Simulation summary

Task: estimate the DFT (PBEsol) result for a (0001) film of VSi2 (about 8 Å thick, with Nb for the outermost V).
Answer: work function Φ 3.74 eV

Q: What does optB88-vdW give for a (11-20)-oriented surface of ordered In0.5Al0.5N [R-3m] (film 9.2 angstroms in thickness)?
A: The work function Φ is 4.80 eV.

Q: What does DFT (PBEsol) give for a (101)-oriented surface of IrZr2 [I4/mcm] (film 10.6 angstroms in thickness)?
A: The work function Φ is 3.82 eV.

Task: estimate the r2SCAN meta-GGA result for the (110) surface of PbBi [P4/mmm] (7.5 Å film).
Answer: work function Φ 3.97 eV

Task: estimate the r2SCAN meta-GGA result for a (100) thin film of TiSi (about 7 Å thick, with zirconium in place of the outermost titanium).
Answer: work function Φ 3.49 eV

Q: What does HSE06 hybrid DFT give for a (001) film of TaAl12 (about 8 Å thick, with Ag for the outermost Al) (remark: doubtful: this k-mesh is coarse for a metal)?
A: The work function Φ is 4.38 eV.

Task: estimate the DFT (PBE) result for a (110) thin film of HgPd (about 11 Å thick, with zinc in place of the outermost mercury).
Answer: work function Φ 3.83 eV

Q: What does DFT (PBEsol) give for a (110)-oriented surface of Al2CuCo [P4/mmm] (film 4.0 angstroms in thickness)?
A: The work function Φ is 4.75 eV.

Task: estimate the r2SCAN meta-GGA result for the (100) surface of TiCd [P4/nmm] (5.7 Å film).
Answer: work function Φ 3.69 eV

In the lab, Ru (hcp, P63/mmc) shows a work function of 4.71 eV (298 K).
Task: estimate the RPBE result for a (111)-oriented surface of Ru [Fm-3m] (film 10.9 angstroms in thickness).
Answer: work function Φ 4.78 eV

Q: What does r2SCAN meta-GGA give for a (10-10)-oriented surface of Nb2TaN3 [R32] (film 8.9 angstroms in thickness)?
A: The work function Φ is 4.22 eV.

Task: estimate the optB88-vdW result for a sheet of PtAsBr [P3m1] (4 layers) (remark: doubtful).
Answer: work function Φ 5.57 eV